Simulation summary

IrNaSe2 (R3m) by DFT-HSE06 => theoretical bandgap 1.64 eV
BiO5PbV (P-1) by r²SCAN+SOC => theoretical bandgap 3.00 eV
Ag2F4Zn (I-4) by DFT (LDA) => theoretical bandgap 0.81 eV
Cu6TaVZn4 (I4/mmm) by HISS => theoretical bandgap 0.00 eV